DFT results

aqueous cleavage of the Si-N bond of Si(NH2)2F-NHSiH3 (a cluster model of silicon nitride) by H2O2 (keeping its O-O bond), 3 additional explicit water molecules, 1 M etchant, associative mechanism by ωB97M-V/SMD//B3LYP-D4 (remark: this method missed its lab check) → electronic energy of the seventh transition state relative to the separated reactants (H transfer) -69.3 kJ/mol, electronic energy of the seventh intermediate relative to the separated reactants (adduct) -91.1 kJ/mol, electronic energy of the eighth transition state relative to the separated reactants (Si-N breaks) -59.9 kJ/mol, electronic energy of the post-reactive complex measured from the reactants at infinite separation -100.9 kJ/mol